Simulation summary

## α-quartz SiO2(0001) with 9.7 geminal silanols per nm², N atom (in C11H25HfN3; bonded to 2 C and Hf) of reacted HfCp(NMe2)3 (turned into C11H25HfN3 (with H2 from the slab, on O)), coverage 0.70 per nm²
r²SCAN ΔSCF on r²SCAN+rVV10 geometries results
remark: not checked against measurements; other products may be lower
N 1s BE shift with respect to N attached to 2 C and one Hf in the free CpHf(NMe2)3 molecule: 0.97 eV
initial-state contribution to the N 1s core-level shift relative to N bonded to 2 C and Hf in gas-phase HfCp(NMe2)3: 1.62 eV
final-state (relaxation) contribution to the N 1s binding-energy shift vs N bound to 2 C and one Hf in gaseous CpHf(NMe2)3: -0.65 eV